{"compound": "single Al adatom on F-terminated Si(111) (one F per surface Si atom)", "method": "HSE06//r2SCAN+rVV10", "remark": "the same calculation in r2SCAN+rVV10 missed its lab check on barriers; the program warned about an electronic state; an idealized termination", "lowest-barrier direction's hop activation energy [eV]": 0.003}
{"compound": "a single Mg adatom on Au(111)", "method": "r2SCAN+rVV10", "remark": "this method missed its lab check on barriers", "lowest-barrier direction's hop activation energy [eV]": 0.053, "exchange diffusion barrier with a surface atom [eV]": 0.633}
{"compound": "single adsorbed aluminum atom on (110)-oriented copper strained 3% in biaxial tension", "method": "r2SCAN+rVV10", "remark": "not checked against measurements; the adatom is metastable, as it's lower once it enters or rearranges the surface", "lowest-barrier direction's hop activation energy [eV]": 0.162, "activation energy for adatom hopping in the second easiest direction [eV]": 1.127, "exchange diffusion barrier with a surface atom [eV]": 0.194}
{"compound": "single Al adatom on Al(111) with a 3:1 Al:Cu mixed surface layer", "method": "DFT (PBEsol)", "remark": "not checked against measurements; the added element's arrangement is assumed", "lowest-barrier direction's hop activation energy [eV]": 0.815, "exchange diffusion barrier with a surface atom [eV]": 0.338}
{"compound": "single antimony atom on the (211) face of molybdenum", "method": "r2SCAN+rVV10", "remark": "this method missed its lab check on barriers; the slab's magnetism may be an artefact", "lowest-barrier direction's hop activation energy [eV]": 0.528, "activation energy for adatom hopping in the second easiest direction [eV]": 1.571, "exchange diffusion barrier with a surface atom [eV]": 1.728}
{"compound": "single gallium atom on the (111) face of platinum", "method": "RPBE", "remark": "the same calculation in r2SCAN+rVV10 missed its lab check on barriers", "lowest-barrier direction's hop activation energy [eV]": 0.134}